First-principles data

According to GFN1-xTB (tight binding), a neutral Ge-on-Si antisite defect in tetragonal Ge3Si in P-4m2 (calculated in a cell of 32 atoms) has a calculated widest gap near the Fermi level of 0.207 eV and a calculated gap between filled and empty levels of 0.207 eV. At the r²SCAN level, a neutral Te-on-Hg antisite defect in orthorhombic HgCdSeTe in Pmm2 (calculated in a cell of 32 atoms) shows a calculated widest gap near the Fermi level of 0.344 eV and a calculated gap between filled and empty levels of 0.344 eV.